Simulation summary

trigonal VTiN2 (P-3m1)
functional: MACE-MPA-0 (machine-learned potential)
shear modulus (Hill average): 140.4 GPa
Young's modulus (Hill average): 364.3 GPa
elastic constant C11: 487.7 GPa
elastic constant C12: 182.5 GPa
elastic constant C13: 216.8 GPa
elastic constant C33: 487.8 GPa

MnFeCo2Ni4 (Pmm2)
functional: MEAM (force field)
shear modulus (Hill average): 80.75 GPa
Young's modulus (Hill average): 211.7 GPa
Poisson's ratio (Hill average): 0.311
longitudinal speed of sound in a polycrystal: 5.868 km/s
transverse speed of sound in a polycrystal: 3.073 km/s
elastic Debye temperature: 456.7 K

monoclinic CdHgZn2S4 (Cm)
functional: Stillinger-Weber (force field)
shear modulus (Hill average): 33.08 GPa
Young's modulus (Hill average): 87.57 GPa
Poisson's ratio (Hill average): 0.324
longitudinal speed of sound in a polycrystal: 4.873 km/s
transverse speed of sound in a polycrystal: 2.489 km/s
elastic Debye temperature: 295.3 K

rhombohedral ScAlBi2 (R3m)
functional: PET-OMat-S (machine-learned potential)
shear modulus (Hill average): 6.39 GPa
Young's modulus (Hill average): 18.07 GPa
elastic constant C11: 46.73 GPa
elastic constant C12: 24.82 GPa
elastic constant C13: 27.98 GPa
elastic constant C33: 66.95 GPa

NiBi2SnO6 (R3)
functional: SevenNet-0 (machine-learned potential)
shear modulus (Hill average): 38.85 GPa
Young's modulus (Hill average): 101.1 GPa
elastic constant C11: 165.8 GPa
elastic constant C12: 95.67 GPa
elastic constant C13: 44.62 GPa
elastic constant C33: 105.3 GPa

zinc-blende AlP (F-43m)
functional: GFN1-xTB (tight binding)
shear modulus (Hill average): 37.87 GPa
Young's modulus (Hill average): 96.12 GPa
elastic constant C11: 102.6 GPa
elastic constant C12: 52.73 GPa
elastic constant C44: 50.13 GPa
Poisson's ratio (Hill average): 0.269

ZnPbSTe (R3m)
functional: PET-OMAD-S (machine-learned potential)
shear modulus (Hill average): 13.82 GPa
Young's modulus (Hill average): 38.31 GPa
elastic constant C11: 76.83 GPa
elastic constant C12: 50.43 GPa
elastic constant C13: 47.21 GPa
elastic constant C33: 64.95 GPa

FeCo3Si4 (R3)
functional: SevenNet-l3i5 (machine-learned potential)
shear modulus (Hill average): 76.05 GPa
Young's modulus (Hill average): 203.0 GPa
elastic constant C11: 308.7 GPa
elastic constant C12: 154.0 GPa
elastic constant C13: 143.7 GPa
elastic constant C33: 343.2 GPa